DFT results

| formula | space group | system | method | remark | result |
|---|---|---|---|---|---|
| monoclinic P21/c ZrO2 co-doped with Si (3.12%) and Sn (3.12%) on the cation sublattice | - | stress-free, one quasi-random Zr30SiSnO64 cell | r2SCAN+rVV10 | not checked against measurements | mean electronic dielectric constant 4.79 |
| wurtzite AlN with Mg on 16.7% of the cation sites and Hf on 16.7% of the cation sites | - | (0001) film at +3% biaxial strain, one quasi-random Al32Mg8Hf8N48 cell, lowest unconstrained path found for polarization reversal in 48 formula units | DFT-PBEsol | not checked against measurements | barrier height for polarization switching 42.4 meV per formula unit |
| the aqueous cleavage of the Si-O bond of SiF3-OSi(OH)3 (a cluster model of SiO2) by acid hydrolysis with H3O⁺ | - | 2 further explicit waters, etchant at 1 mol/L, associative path | ωB97M-V/C-PCM//B3LYP-D4 | this method missed its lab check; probably too high, as the hydronium must stay beside the bond | ΔG(separated reactants → reactant complex) at 25 °C 28.2 kJ/mol; ΔG_TS1 relative to the sum of the isolated reactants (Si–O bond making, T = 25 °C) 53.5 kJ/mol; ΔG of the first intermediate (adduct) vs. separated reactants at 25 °C 49.1 kJ/mol; Gibbs energy of the Si–O bond-forming transition state (TS2) at 25 °C measured from the reactants at infinite separation 76.2 kJ/mol; Gibbs free energy of the second intermediate (adduct) relative to the separated reactants at 25 °C 67.3 kJ/mol; relative Gibbs energy of intermediate 3 (adduct, 25 °C, separated reactants = 0) 58.7 kJ/mol |
| C | Fd-3m | interstitial C at the Frank partial of interstitial type, Burgers vector 1/3⟨111⟩, line along ⟨110⟩, fault plane (111), core structure: 5/7 ring, with every atom fourfold, one defect per 10.1 Å of line | DFT-r2SCAN | - | distance r from the core center, most stable site, charge state 0 1.4 Å; percentage excess in Voronoi volume, in the pristine core, at its preferred site in charge state 0 8.3 % |
| hydroxylated anatase TiO2(001), with 4.7 terminal OH per nm² | - | reaction OH* + EtOH → OEt* + H2O (surface group's replacement), 1.28 nm² cell | r2SCAN+rVV10 | not checked against measurements | surface reaction barrier from the adsorbed reactant, E_act 0.37 eV; transition-state energy relative to the separated reactants -0.48 eV; E_a,rev (from adsorbed products) 0.16 eV; ΔE‡_overall, largest rise from any state to a subsequent one, desorption step included 0.60 eV |
| wurtzite aluminum nitride | - | Li–Mg defect pair (Li_Al–Mg_Al), charge 0, spin 3/2, about Cs symmetry, nucleus: Mg with 4 N at 2.00 to 2.08 Å, part of the defect, 2.08 Å from the atom with the most spin | DD-PBE0 on HSE06 geometries | the isotropic part lacks core polarization | isotropic part of the ²⁵Mg hyperfine tensor 0.93 MHz; axial component b of the ²⁵Mg hyperfine tensor (A_∥ = A_iso + 2b) -0.47 MHz |
| In-Ga-Zn oxide (amorphous, 1:1:4 metal atomic ratio) | - | O atom (bonded to 1 Ga and 2 Zn; 2.55 Å from the defect) at interstitial H (charge -1; as H on metal; nearest metals Zn at 1.8 Å, Ga at 1.8 Å, Zn at 2.2 Å, Zn at 2.5 Å and Zn at 2.7 Å) | HSE06 on r2SCAN geometries | such values missed their lab check; a learned potential made the glass; usually not the lowest form at this charge | ¹⁷O quadrupole coupling C_Q (eQV_zz/h) -3.61 MHz |
| hydroxylated β-Ga2O3(010), with 5.8 terminal OH and 5.8 bridging OH per nm² | - | O atom (in C4H10GaO3; bonded to H and O; donating an H bond to O) of the adsorbed product of the step O-GaEt2* + O3 → O-GaEt(CH2CH2-OOOH)* (earlier: GaEt3 binds at O-H and loses Et as C2H6), coverage 0.73 per nm² | HSE06 ΔSCF on r2SCAN+rVV10 geometries | its lab check passed, but had no case like this; the product may have lower forms; less sure, as electrons probably drifted into a level that the hole pulls down | O 1s core ionization energy (relative to the vacuum level of the surface with no adsorbate, calibrated using one experimental peak) 538.55 eV; O 1s core-level shift with respect to the substrate line 2.79 eV |
| O dangling bond (backed by one Si) with added F near the interface of SiO2 on Si(001) (model 2) | - | 3.8 Å into the amorphous SiO2 from interface 2 | TASK | one site in one model; one charge is only metastable; a lower structure may be missing; the passivant doesn't stay bonded at the defect; the defect moves or rebonds away from this site; a nearby site is lower; a lower state of another sort isn't counted; its depth differs with its charge; the same calculation in HSE06 missed its lab check | 0/-1 trap level above the silicon valence band edge -2.04 eV |
| reaction HfCp2(NH)Cl2* → Hf(HCl)Cp2NCl* on Hf/N-terminated HfN(100) | - | - | RPBE//rev-vdW-DF2 | this method puts whole depositions too far uphill | surface reaction energy ΔE, each adsorbate in its own cell 2.13 eV |
| hydroxylated HfO2(-111) of the monoclinic phase, with 2.3 terminal and 2.3 bridging OH groups per nm² | - | reaction O-H* + SiMeCl3 → O-SiMeCl2* + HCl (first ligand exchange), 1.31 nm² cell | transition-state theory on rev-vdW-DF2//r2SCAN+rVV10 | r2SCAN+rVV10 missed its lab check on barriers; a lower path may exist | base-10 logarithm of the forward reaction rate (s⁻¹ per vacant site) for the gaseous reactant at 1 Torr and 200 °C 1.0; base-10 logarithm of the forward reaction rate (s⁻¹ per vacant site) for the gaseous reactant at 1 Torr and 300 °C 0.9; base-10 logarithm of the forward reaction rate (s⁻¹ per vacant site) for the gaseous reactant at 1 Torr and 400 °C 0.9; log₁₀ of the barrier-crossing rate constant (s⁻¹) starting from the initial state at 100 °C 4.7; log₁₀ of the barrier-crossing rate constant (s⁻¹) starting from the initial state at 200 °C 6.3; log₁₀ of the barrier-crossing rate constant (s⁻¹) starting from the initial state at 300 °C 7.3 |
| Ta4N5 | I4/m | Sn on N's site, the lowest of the inequivalent sites, rich limits set by the pure elements or spontaneous vacancies, ignoring other compounds | DFT-r2SCAN | not checked against measurements | heat of solution of bulk tin at the Ta-rich limit 4.84 eV; heat of solution of bulk tin at the N-rich limit 6.41 eV |
| cadmium-doped zinc blende ZnS, 8.33 at.% on the cation sublattice | - | stress-free, one quasi-random Zn44Cd4S48 cell | HSE06 on r2SCAN+rVV10 geometries | not checked against measurements | VBM position with the wurtzite VBM as zero, anion-aligned -0.01 eV; conduction band minimum relative to that of the wurtzite phase, anion-aligned -0.08 eV |
| polar orthorhombic (Pca21) Hf0.5Zr0.5O2 with Ba on 3.12% of the cation sites and compensating vacancies on 1.56% of the O sites | - | (001) film at +3% biaxial strain, one quasi-random Zr16Hf15BaO63 cell, uniform polarization reversal with oxygen crossing the cation planes, through Pbcm | HSE06 on r2SCAN+rVV10 geometries | not checked against measurements | barrier height for polarization switching 198.2 meV per formula unit |
| a 4-atom Mn cluster on bare β-Mo2N(001) | - | lowest flat-lying form | DFT-PBEsol | - | shortest intracluster Mn–Mn distance 2.49 Å; shortest adsorbate–N(surface) distance 1.90 Å; cluster charge by Bader (QTAIM) partitioning 0.69 e; cluster net spin magnetic moment from Hirshfeld analysis 0.1 Bohr magnetons; adhesion energy of the cluster to the support, without cluster relaxation energy (positive = attractive) 9.99 eV |
| gas-phase reaction PtClI(CO)2 + HI → PtI2(CO)2 + HCl | - | - | PBE0-D3(BJ)//ωB97X-D3(BJ) | the same calculation in ωB97M-V missed its lab check on activation energies | ΔH‡(298 K) relative to separated reactants on the singlet surface 33.2 kJ/mol |
| In-Ga-Zn oxide (amorphous, 3:1:2 metal atomic ratio) | - | Zn atom (bonded to 4 O; 2.29 Å from the defect) at an O vacancy with one H 3.3 Å away (charge -1; as H on metal; the missing O was bonded to 3 In and 1 Zn; the metals nearest to the vacant site are In at 1.7 Å, In at 2.1 Å, In at 2.5 Å, In at 2.7 Å and Zn at 3.7 Å) | DFT-r2SCAN | such values missed their lab check; a learned potential made the glass; it may ionize in a larger cell; metals trap two of the electrons, and in HSE06 such forms are almost never as stable as charge +1 | ⁶⁷Zn quadrupole coupling constant (C_Q) -22.3 MHz; η (EFG) 0.54 |
| bixbyite In2O3 | Ia-3 | Se on O's site, charge +4, Se relaxed off the site, like an interstitial beside a vacancy, no free-carrier scattering, 1e20 defects/cm³ | r2SCAN + T-matrix and Boltzmann transport | this method missed its lab check on dopants that give free carriers; the defect's scattering is probably a little low | phonon heat conductivity at a temperature of 200 K 10.3 W m-1 K-1; phonon heat conductivity at a temperature of 400 K 6.10 W m-1 K-1; phonon heat conductivity at a temperature of 600 K 4.59 W m-1 K-1 |
| ordered Hf0.5Zr0.5O2 | P-1 | K at the Hf position (K_Hf), an ordered alloy | r2SCAN with HSE06 band edges | a charge may not be stable; a further charge may be stable | highest stable charge q 1 e |
| alpha-arsenic telluride | - | Cd at the As position (Cd_As), on the 4i site with 6 Te neighbours at a mean 2.87 Å | DFT-HSE06 | - | nearest-neighbour Cd–Te distance, charge state +1 2.71 Å; displacement of Cd from the lattice site in charge state +1 0.79 Å; nearest-neighbour Cd–Te distance, charge state -1 2.89 Å; displacement of Cd from the lattice site in charge state -1 0.16 Å |
| TiN(001)/a-Ta2O5/TiN(001) (+5.2 O/nm²) | - | Ti atom (bonded to 3 O at 1.82 to 2.17 Å and 2 N at 2.09 to 2.21 Å; bonded to the added O; 1.0 Å outside the electrode's outer plane) at interstitial O (1.8 Å into the amorphous Ta2O5 from the electrode's outer plane) in a stack | r2SCAN ΔSCF | atoms' shifts narrowly missed their lab check; one small model of the interface; includes a wider rearrangement of the stack | Ti 2p3/2 CEBE (zero at E_F, scale calibrated to one measured line) 456.49 eV; Ti 2p CLS vs. the average BE in the defect-free electrode interior 1.44 eV |
| ZrF4 (amorphous) | - | reaction Zr* + 4 F* + 3 SiH4(g) → Zr vacancy + ZrH3F(g) + 3 SiH3F(g) at a top Zr atom (originally bonded to 6 F), 1.39 nm² cell | ωB97M-V//r2SCAN+rVV10 | r2SCAN+rVV10 missed its lab check on which materials etch; one site of one small amorphous model | overall reaction energy, normalized per atom removed 6.38 eV |
| GaAs | F-43m | interstitial O at the Ga core of the 90° Shockley partial, Burgers vector 1/6⟨112⟩, line along ⟨110⟩, glide plane (111), core structure: glide set, with the double-period reconstruction, one defect per 16.0 Å of line | DFT-r2SCAN | - | shortest interatomic distance from O in the bulk crystal (charge state 0) 1.75 Å; Lowdin charge of O, bulk defect in charge state 0 -0.73 e; bulk defect relaxation volume (q = 0) 13.2 Å³ |
| (0001) face of bare rhenium | - | ordered monolayer of the amine C18H39N (R-NH2 → RNH2*, R = octadecyl), 5.08 molecules per nm², 1 per cell | rev-vdW-DF2 | - | number of gauche defects in the chains 0 per cell; ⟨N_bonds⟩ (molecule–surface) 1 per molecule; adsorbate nitrogen to surface rhenium bond length 2.32 Å |